First-principles data

Stillinger-Weber (force field) gives an ultrathin sheet of W3Te2S4 (remark: doubtful: the cell and its end members may not have kept one structure) an energy of mixing from WTe2 and WS2 as such sheets of 49.23 meV/atom.